According to HSE06, B on Si's site next to F on O's site in alpha-quartz SiO2 in P3221 has a pairing energy for B_Si⁻¹ + F_O⁺¹ ⇌ (B_Si-F_O)⁰ (positive = bound) of 3.21 eV.
At the r2SCAN level, the (10-11) surface of TaCo3 in R-3m (ending in 2 Co over Co) shows an E_vac − EF of 4.48 eV.
At the r2SCAN level, the (101̄) surface plane of Sc₂Se₃ in No. 15 (top layer Sc₂Se₃, then Sc₂Se₃) shows a specific surface energy of 0.48 J m-2.
According to r2SCAN with HSE06 band edges, a Nb_Zr center in Ca₂ZrO₄ in No. 55 has a trap level Et − Ev (−1/0) of 5.09 eV and a trap depth Ec − Et (−1/0) of 0.38 eV.
According to r2SCAN+rVV10 with HSE06 band edges, a Ga_Ge center in Cs₂RbGe₂Br₇ in No. 12 has a no. of unpaired electrons for defect charge +1 of 0.00, a no. of unpaired electrons for defect charge 0 of 1 and a no. of unpaired electrons for defect charge -1 of 0.00.
At the HSE06 level, O_As–Vac_Al in cubic AlAs shows a magnetic moment (q = +1) of 1 Bohr magnetons, a magnetic moment (q = -1) of 1 Bohr magnetons and a magnetic moment (q = -2) of 0 Bohr magnetons.
According to RPA+ on r2SCAN's orbitals, diffusion of interstitial N in hexagonal La₂O₃ (3- charge state) (remark: this method missed its lab check) has a diffusion barrier in the (0 0 1) plane of 1.48 eV.
At the r2SCAN+rVV10 level, the (001) surface plane of K₂Na(CO₃)(HCO₃)·2H₂O in No. 62 (top layer H, then 2 O, from the bulk band edges) shows a VBM depth below vacuum of 6.41 eV.